r²SCAN+SOC run on AuCu₄Mg₃Zn (Fmm2) (remark: doubtful: it includes the strain energy of another functional's geometry) finished: formation energy from the elements = -0.12 eV atom⁻¹
SevenNet-0 (machine-learned potential) run on FeRh₂Ag (P4/mmm) (remark: not the ground state; doubtful: it relaxed to a cell whose proportions differ from the given one's by over 8%) finished: formation energy from the elements = 0.06 eV atom⁻¹
DFT-LDA run on Rb₂TaBr₆ (Fm3̄m) (remark: doubtful: it includes the strain energy of another functional's geometry) finished: formation energy from the elements = -1.58 eV atom⁻¹
GGA-PBEsol run on L12 MnPt₃ finished: formation energy from the elements = -0.32 eV atom⁻¹
r²SCAN run on WCu₅ (Amm2) finished: formation energy from the elements = 0.26 eV atom⁻¹
SevenNet-l3i5 (machine-learned potential) run on Ca2HfO4 (I4/mmm) finished: formation energy from the elements = -3.15 eV atom⁻¹
MS2 run on GePb₈C (R3m) (remark: doubtful: it includes the strain energy of another functional's geometry) finished: formation energy from the elements = 0.69 eV atom⁻¹
SCAN+rVV10 run on Mg₄Pd₃In (P4/mmm) (remark: doubtful: it includes the strain energy of another functional's geometry) finished: formation energy from the elements = -0.64 eV atom⁻¹
GGA-PBEsol run on KAuH₃ (I4/mmm) finished: formation energy from the elements = -0.22 eV atom⁻¹
r²SCAN run on CaNi2Pd2In6 (Amm2) finished: formation energy from the elements = -0.39 eV atom⁻¹
DFT-LDA run on In8Pb2AsP3 (Pm) finished: formation energy from the elements = -0.05 eV atom⁻¹
DFT-LDA run on WNi₂Si₂ (I4/mmm) (remark: doubtful: it includes the strain energy of another functional's geometry) finished: formation energy from the elements = -0.29 eV atom⁻¹
HSE run on Ba5BiPO2 (Cm) finished: formation energy from the elements = -1.75 eV atom⁻¹
DFT-LDA run on La₂Ru₄GeSb₃ (P4̄m2) (remark: doubtful: it includes the strain energy of another functional's geometry) finished: formation energy from the elements = -0.48 eV atom⁻¹
GGA-PBEsol run on ordered Mg₀.₂₅Cd₀.₂₅Hg₀.₅S (Pmm2) finished: formation energy from the elements = -0.59 eV atom⁻¹
MACE-MPA-0 (machine-learned potential) run on MnRh₃Al₂ (P4/mmm) (remark: not the ground state) finished: formation energy from the elements = -0.83 eV atom⁻¹